{"compound": "monoclinic FeRuTe2Se2", "space_group": "No. 10", "system": "ε_biax = +1.5% in the (100) plane", "method": "revPBE", "remark": "doubtful", "ΔE vs. the undeformed cell [meV/atom]": 5.600, "average in-plane stress (tensile positive) [GPa]": 2.955}
{"compound": "PbAl2TiO6", "space_group": "P4/mmm", "method": "SevenNet-l3i5 (machine-learned potential)", "lowest Γ-point phonon frequency excluding acoustic modes (imaginary reported as negative) [cm-1]": -376.8}
{"compound": "monoclinic Ga8LiNa", "space_group": "No. 12", "method": "PET-MAD-S 1.6 (machine-learned potential)", "formation energy [eV atom⁻¹]": -0.18}
{"compound": "trigonal Zn3MgS4", "space_group": "No. 156", "method": "PBE", "V/N [Å^3/atom]": 21.1}